DFT results

r2SCAN run on PdBe5 (F-43m), (100) slab, terminated by 2 Be, with Pd beneath and, on the other side, Be-terminated, with 2 Be beneath finished: γ_avg = 2.50 J/m^2, azimuthally averaged mean surface stress (tensile > 0) = 0.9 N/m